Calculated properties

AuAlTe2 in I-42d by DFT (PBEsol) (remark: doubtful: the gap is so narrow that the bands may be inverted) -> m_e* 0.03 m₀
GeO in Pca21 by r²SCAN+rVV10 -> m_e* 0.87 m₀